LAK predicts that SrMg2P2 (I4/mmm) has a net magnetization of 0.00 μB/atom.